Simulation summary

Calculations on AuIn (#62) (uniaxially strained by +3.6% along [100]) with PBEsol yield a computed band gap of 0.0 eV. When unstrained AuIn (phase not stated) is measured, the band gap is 0 eV (a metal, no gap).